crystal & symmetry & system & functional & remark & substitution energy [eV] \\
\hline
silicon dioxide & I-42d & substitutional Pb on the Si site, 1 in 16 & r2SCAN & - & 7.8 \\
copper germanium sulfide & Imm2 & substitutional Bi on the Ge site, 1 in 5 & optPBE-vdW & doubtful: it includes the strain energy of another functional's geometry & 0.5 \\